Computed values

CuZnO2 (space group P3m1) / RPBE / N(E) within ~0.2 eV of E_F: 0.766 states/eV per atom / Fermi velocity averaged over the Fermi surface: 1.895 10⁵ m/s
YNbO4 (space group Cmmm) / DFT (LDA) / harmonic average of the effective mass of holes over crystal directions: 2.306 mₑ
GeS, 2D sheet, -1.2% biaxial strain in its plane / PBE0@PBE / calculated band gap: 3.0 eV
WSTe, 2D sheet / DFT-PBE (remark: doubtful) / EA: 4.4 eV
AlGaIn2As4 (space group Pm) / DFT-PBE (remark: doubtful: the gap is so narrow that the bands may be crossed or inverted) / calculated E_g^dir: 0.064 eV
In6Ga2Te7S (space group Amm2), -2% uniaxial strain along [100] / DFT-PBE / energy relative to the unstrained structure: 2.010 meV per atom / uniaxial stress (+ tensile, − compressive): -0.983 GPa
Y3Sc2InN6 (space group P2/m) / DFT-PBEsol (remark: without LO-TO splitting) / highest optical phonon frequency at Γ: 617 1/cm
Sn2SSe (space group Cm) / DFT-PBEsol / mass density: 5.876 g/cc / ⟨d_NN⟩: 2.673 Å / lattice constant a: 8.573 Å / lattice constant b: 8.140 Å / c lattice constant: 11.29 Å / cell angle beta (conventional cell): 90.20 degrees